Calculated properties

1. borophosphosilicate glass with three B and two P to 14 Si (modelled as Si28B6P4O75), reaction P-O + H2O → P-OH + H-O of one molecule with one P-O bond, at one 1.58 Å bond picked for a low transition state, with the attacked P bonded to 4 O, and the leaving O to 1 P and 1 Si at an angle of 131° to the bond, with the molecule beside it, before it reacts: r2SCAN+rVV10 (remark: the glass is a bond-switching model; other bonds change too) attacked-P Bader charge 3.80 e, Bader charge q(O) of the leaving atom -1.60 e, AIM charge on the oxygen atom from the reactant molecule -1.40 e, QTAIM charge of the transferred H atom 0.67 e